compound	system	theory	remark	Zr 3d5/2 core ionization energy (relative to the vacuum level of the surface with no adsorbate, calibrated using one experimental peak) [eV]
hydroxylated monoclinic ZrO2(-111) surface (4.5 bridging OH/nm²)	surface Zr atom (bonded to 6 O, and to O of the adsorbate; 1.6 Å below the adsorbate-free surface's top heavy atom) beside intact adsorbed W(CO)6, surface coverage 0.75 nm⁻²	r2SCAN ΔSCF on r2SCAN+rVV10 geometries	its lab check passed, but had no case like this; its calibration, in a metal, may not carry over; less sure for a transition metal in a compound	185.90